Simulation summary

DFT (r2SCAN) run on monoclinic Al3Te4 (C2/m, no. 12) finished: mean distance from the Al site to its 6 nearest neighbours = 2.854 Å